First-principles data

AuSn4 (Ccce) / TPSS / density of states N(E) averaged over approximately E$_{F}$ ± 0.2 eV 0.407 states/eV per atom
Nb$_{4}$N (Pm$\bar{3}$m, no. 221) / DFT-r2SCAN / density of states N(E) averaged over approximately E$_{F}$ ± 0.2 eV 0.901 states/eV per atom
TiNbMo2 (Imm2), +1.6% uniaxial strain along [100], other dimensions held / DFT-PBEsol / density of states N(E) averaged over approximately E$_{F}$ ± 0.2 eV 0.876 states/eV per atom / mean Fermi velocity ⟨v$_{F}$⟩ 4.201 10⁵ m/s / elastic strain energy 3.604 meV atom⁻¹ / uniaxial stress (+ tensile, − compressive) 5.056 GPa
Ti2Te3S, sheet, +3% biaxial strain in its plane / DFT-r2SCAN (remark: doubtful) / density of states N(E) averaged over approximately E$_{F}$ ± 0.2 eV 0.277 states/eV per atom
Ti$_{2}$NbMoC$_{4}$ (P2/m, no. 10), on the lattice of Ti2HfMoC4 / DFT-PBE / density of states N(E) averaged over approximately E$_{F}$ ± 0.2 eV 0.395 states/eV per atom
NbRuCoAl (P4mm) / DFT (LDA) / density of states N(E) averaged over approximately E$_{F}$ ± 0.2 eV 0.714 states/eV per atom / mean Fermi velocity ⟨v$_{F}$⟩ 2.930 10⁵ m/s
B11 TiCu / DFT-r2SCAN / density of states N(E) averaged over approximately E$_{F}$ ± 0.2 eV 0.572 states/eV per atom / mean Fermi velocity ⟨v$_{F}$⟩ 3.804 10⁵ m/s
NbMoSe4 (P-6m2) / DFT (LDA) / density of states N(E) averaged over approximately E$_{F}$ ± 0.2 eV 0.466 states/eV per atom
Ba$_{2}$CdGeO$_{5}$ (Pmm2, no. 25), at 6 GPa / DFT-r2SCAN / density of states N(E) averaged over approximately E$_{F}$ ± 0.2 eV 0.150 states/eV per atom
alpha-Sn / DFT-PBEsol / density of states N(E) averaged over approximately E$_{F}$ ± 0.2 eV 0.090 states/eV per atom
HfWC (P3m1, no. 156) / DFT-PBEsol / density of states N(E) averaged over approximately E$_{F}$ ± 0.2 eV 0.357 states/eV per atom / mean Fermi velocity ⟨v$_{F}$⟩ 2.233 10⁵ m/s / Hill-averaged shear modulus G$_{H}$ 115.8 GPa / E$_{VRH}$ 301.1 GPa / elastic stiffness constant C$_{11}$ 441.8 GPa / elastic stiffness constant C$_{12}$ 163.2 GPa
MoReS$_{2}$Se$_{2}$ (P$\bar{6}$m2, no. 187), -1% uniaxial strain along [1-100] / PBE+D3(BJ) / density of states N(E) averaged over approximately E$_{F}$ ± 0.2 eV 0.366 states/eV per atom / elastic strain energy 0.975 meV atom⁻¹ / uniaxial stress (+ tensile, − compressive) -1.758 GPa